{"compound": "orthorhombic Ca3AgO4", "space_group": "Cmmm", "method": "r²SCAN", "E_f [eV per atom]": -2.41}
{"compound": "monoclinic RbMg2In2Cl7", "space_group": "C2/m", "method": "r2SCAN+rVV10", "energy separation between the two highest valence bands [eV]": 0.12}